Computed values

Nb1 Se4 Sn1 Ta2 Te4, ultrathin sheet by PET-OMat-S (machine-learned potential) (remark: doubtful: the cell and its end members may not have kept one structure) → ΔE_mix vs. isostructural 2D TaNbTe2Se2 and 2D TaSnTe2Se2 28.69 meV per atom